Calculated properties

Compound & Space group & System & Method & Remark & Result & experiment \\
\hline
Ca$_{2}$Pd$_{4}$SnGeSi$_{2}$ & P4mm & 1 + 1 superlattice & optB88-vdW & doubtful: it includes the strain energy of another functional's geometry & formation energy -0.62 eV/atom & - \\
HfTiZr$_{2}$S$_{2}$Se$_{6}$ & Pm & 1 + 1 superlattice & r2SCAN+D3(BJ) & doubtful & electron effective mass m* 0.53 m_0 & - \\
ZrSnGe$_{2}$O$_{8}$ & Cmmm & 1 + 1 superlattice & HSE & - & mean Zr–neighbor distance (6 nearest neighbors) 2.071 Å & - \\
Mg$_{2}$Ga$_{2}$S$_{5}$ & - & nanosheet, two layers, parallel, S over a deeper S & HISS & - & E$_{vac}$ − E$_{CBM}$ 3.50 eV & - \\
Au$_{3}$InBiSb & Cmmm & 1 + 1 superlattice & SG4 & - & mean density of states in a window of roughly ±0.4 eV centred on E$_{F}$ 0.469 states/eV per atom & - \\
UCo$_{2}$Ni$_{2}$Sn & Imm2 & 1 + 1 superlattice & GGA-PBEsol & - & cell volume per atom 13.6 Å^3/atom & - \\
Cd$_{2}$Hg$_{2}$SeTe$_{3}$ & P3m1 & 2 + 2 superlattice & GGA-PBEsol & - & formation energy -0.29 eV/atom & - \\
NbS & P-6m2 & - & TPSS & - & mean density of states in a window of roughly ±0.4 eV centred on E$_{F}$ 0.608 states/eV per atom & - \\
Fe$_{2}$CoPt & I4/mmm & - & PBEsol+SOC & - & magnetic moment 1.76 μB/atom & - \\
Pt$_{2}$Cu$_{3}$Ag$_{3}$ & R-3m & 2 + 2 superlattice & r²SCAN & - & mean density of states in a window of roughly ±0.4 eV centred on E$_{F}$ 0.343 states/eV per atom & - \\
VCoSi$_{2}$ & P4/nmm & - & PET-OMat-S (machine-learned potential) & - & VRH shear modulus G 110.8 GPa; Hill-averaged Young's modulus 272.6 GPa; C$_{11}$ 292.4 GPa; C$_{12}$ 167.4 GPa; C$_{13}$ 83.39 GPa; C$_{33}$ 276.0 GPa & - \\
BeHgGe$_{2}$As$_{4}$ & I-4 & - & MACE-MPA-0 (machine-learned potential) & - & C$_{44}$ 30.38 GPa; frequency of the highest optical mode at Γ in the computed cell 460.1 cm-1; Poisson's ratio (Voigt–Reuss–Hill average) 0.328; speed of sound (longitudinal, polycrystalline) 4.010 km s⁻¹; transverse acoustic velocity v$_{T}$ in polycrystalline form 2.029 km s⁻¹; Debye temperature Θ$_{D}$ from the average sound velocity 237.1 K & - \\
Ti2MgZnGa2 & P-6m2 & 1 + 1 superlattice & GGA-PBEsol & - & calculated bandgap energy 0.00 eV & - \\
Fe$_{3}$CoIn$_{4}$ & P4/mmm & - & PBEsol+DMFT & - & largest long-lived d-shell local moment in the paramagnetic state 1.579 μ_B; largest unscreened (instantaneous) d-shell local moment 2.182 μ_B; QP mass enhancement 3.259 & - \\
Au$_{3}$CuIn & P3m1 & - & optB86b-vdW & doubtful: it includes the strain energy of another functional's geometry & formation energy 0.02 eV/atom & - \\
TaNbMn$_{2}$Ni$_{4}$ & P4/nmm & 2 + 2 superlattice & PET-OMat-S (machine-learned potential) & - & cell volume per atom 12.7 Å^3/atom & - \\
YLuNi$_{4}$Sb$_{2}$ & P-6m2 & 1 + 1 superlattice & LDA (VWN) & - & mean density of states in a window of roughly ±0.4 eV centred on E$_{F}$ 0.638 states/eV per atom & - \\
TiNiPt$_{2}$Ga$_{2}$ & Amm2 & - & SOGGA & - & mean density of states in a window of roughly ±0.4 eV centred on E$_{F}$ 0.664 states/eV per atom & - \\
CsAg$_{2}$IBrCl & Amm2 & 1 + 1 superlattice & MS2 & - & calculated bandgap energy 2.55 eV & - \\
ordered Hf$_{0.5}$Ti$_{0.5}$Nb$_{2}$ & Amm2 & 1 + 1 superlattice & BLYP & - & mean density of states in a window of roughly ±0.4 eV centred on E$_{F}$ 1.431 states/eV per atom & - \\
Ba$_{2}$AgIrS$_{4}$ & C2/m & 1 + 1 superlattice & HSE & - & formation energy -1.10 eV/atom & - \\
InSe & Pnnm & - & r²SCAN & - & mass density 5.798 g cm⁻³; mean distance to the closest neighbouring atom 2.648 Å; length of lattice vector a 4.870 Å; unit-cell parameter b 11.02 Å; lattice parameter c 4.137 Å; mean Se–neighbor distance (3 nearest neighbors) 2.676 Å & InSe (phase not stated): density 5.56 g/cm³ \\
Co$_{4}$LiGaGe$_{2}$ & P4/mmm & 1 + 1 superlattice & PET-OMat-S (machine-learned potential) & - & bulk elastic modulus 159 GPa & - \\
Ti$_{3}$V$_{3}$MoFe & R3 & 1 + 1 superlattice & GGA-PBEsol & - & mean density of states in a window of roughly ±0.4 eV centred on E$_{F}$ 1.225 states/eV per atom & - \\
Nb$_{2}$WAl & P4/mmm & - & PBEsol+DMFT & - & largest long-lived d-shell local moment in the paramagnetic state 0.129 μ_B; largest unscreened (instantaneous) d-shell local moment 1.733 μ_B; QP mass enhancement 1.089 & - \\
MnPd$_{2}$Ge & Cmcm & - & r²SCAN & - & magnetic moment 1.09 μB/atom & MnPd2Ge (L21, Fm-3m): saturation moment per atom 0.8 μB (spontaneous magnetisation at 4.2 or 5 K) \\
Zr2V3W & R-3m & - & PBEsol+DMFT & - & largest long-lived d-shell local moment in the paramagnetic state 0.329 μ_B; largest unscreened (instantaneous) d-shell local moment 1.925 μ_B; QP mass enhancement 1.223 & - \\
TaCo$_{4}$Cu & F-43m & - & PBEsol+DMFT & - & largest long-lived d-shell local moment in the paramagnetic state 0.408 μ_B; largest unscreened (instantaneous) d-shell local moment 1.492 μ_B; QP mass enhancement 1.670 & - \\
LiSmTe$_{2}$ & R-3m & - & r²SCAN & - & cell volume per atom 30.4 Å^3/atom & - \\
1T-GeS2 & P-3m1 & - & DD-RSH-CAM & - & calculated bandgap energy 1.81 eV & GeS2 (phase not stated): band gap 3.4 eV \\
La$_{2}$PdPtGa$_{2}$N$_{2}$ & P2$_{1}$/m & 2 + 2 superlattice & GGA-PBEsol & - & cell volume per atom 17.2 Å^3/atom & - \\
Cu2PdAuSn2 & P4/nmm & 2 + 2 superlattice & GGA-PBEsol & - & bulk elastic modulus 121 GPa & - \\